Simulation summary

1. Zn2SiGeN4 (Pc): DFT-PBEsol electron effective mass 0.26 mₑ
2. cesium lithium sulfide CsLiS (R-3m): SCAN (remark: doubtful) hole effective mass (harmonic mean over directions) 2.296 mₑ
3. GaAlB2AsP3 (Pm): PET-OMat-S (machine-learned potential) VRH shear modulus G 68.31 GPa, polycrystalline Young's modulus (Hill) 167.3 GPa, highest Γ-point phonon frequency of the simulation cell 706.2 cm⁻¹, mixing enthalpy with respect to Pm GaAlB2P4 and Pm GaAlB2As4 -33.54 meV per atom, Poisson's ratio (Hill) 0.224, theoretical Vickers hardness (Hv, empirical model) 10.31 GPa
4. K2Li2SSe (P4mm): WC atomic volume 23 Å³ per atom
5. LiRh2Al intermetallic (Fm-3m): LAK atomic volume 13 Å³ per atom
6. MnAl2 (P4/mmm): r2SCAN-L net spin moment 0.5 μ_B/atom
7. CuZnIn2 (P63/mmc), on the lattice of IrZnIn2: DFT-r2SCAN average nearest-neighbor distance ⟨dNN⟩ 2.708 Å, mean distance between the copper site and the 11 closest atoms 2.826 Å
8. Ni3Pb (P63/mmc): DFT-HSE06 calculated band-gap energy 0.0 eV